Task: estimate the the study of a defect (r2SCAN, against HSE06's band edges) result for S at an interstitial site in InP (indium phosphide).
Answer: defect formation energy for a midgap Fermi level, minimized over the allowed atomic chemical potentials 2.04 eV